| Formula | Space group | Case | Functional | Remark | Result |
|---|---|---|---|---|---|
| monoclinic ZrO2(010) between TiN(001) electrodes with 5.5 more O per nm² | - | added Al atom (bonded to 2 O at 1.71 to 1.84 Å and 2 N at 1.90 to 1.91 Å; 1.0 Å outside the electrode's outer plane) at Al on Ti's site (1.0 Å outside the electrode's outer plane) in a stack | DFT (r2SCAN) | one small model of the interface; atoms move off their sites | Bader charge of Al (ground state) 2.53 e |
| Al2O3(0001) (α phase, hydroxylated, terminal OH: 5.1 nm⁻², bridging OH: 5.1 nm⁻²) | - | surface Al atom (bonded to 4 O, and to N of the adsorbate; 1.6 Å below the adsorbate-free surface's top heavy atom) beside intact adsorbed pyridine, surface concentration Γ = 0.73 nm⁻² | r²SCAN on r²SCAN+rVV10 geometries | a bond of the surface opens | Bader charge of Al (ground state) 2.49 e; Bader charge of Al (with the core hole, counting its charge) 2.94 e |
| TiSi | Pnma | Al migration by the interstitial mechanism, axes b < c < a | DFT (r2SCAN) | - | Bader charge of Al (in the lowest state) 1.04 e; magnetic moment of Al (in the lowest state) 0 μB; relaxation volume (in the lowest state) 21.2 Å³; shortest Al-Si distance (in the lowest state) 2.35 Å; shortest Al-Ti distance (in the lowest state) 2.62 Å |
| AlN | - | Li_Al-V_N associate, in the q = -1 charge state | DFT (r2SCAN) | the vacancy's electrons may be shared out unevenly | Bader charge of Al (mean over 2 atoms 3.6 Å from the defect's centre) 2.40 e; Bader charge of Al (mean over 2 atoms 3.8 Å from the defect's centre) 2.40 e |
| bare Al(111) | - | surface Al atom (bonded to 9 Al, and to Si of the adsorbate; 0.1 Å above the adsorbate-free surface's top heavy atom) beside the adsorbed product of the step SiCl4 → SiCl3* + Cl*, coverage 0.91 per nm² | r²SCAN on r²SCAN+rVV10 geometries | the product may have lower forms | Bader charge of Al (ground state) 0.63 e; Bader charge of Al (with the core hole, counting its charge) -1.00 e |
| HfZrO4 | Pc | Al_Hf-Si_Hf associate, polar orthorhombic phase, Hf and Zr in alternate (001) planes, charge -1, atom: Al with 6 O at 1.88 to 2.01 Å, part of the defect | DFT (r2SCAN) | - | Bader charge of Al (ground state) 2.52 e |